DFT results

FeB3N4 [P-6m2] by vdW-DF-cx => V/N 9.7 Å3/atom